Calculated properties

When RaPoO3 [I4/mcm] is calculated with r2SCAN+rVV10, the ΔH_f is -1.99 eV atom⁻¹.
We ran r2SCAN+rVV10 with independent particles and HSE06's gap, where absorption reaches 1 per μm on defect chalcopyrite zinc gallium selenide (gap: HSE06, wavelength: 2000, thickness: 500) and found that its threshold energy hν for an absorption coefficient of 1 per micron is 2.61 eV.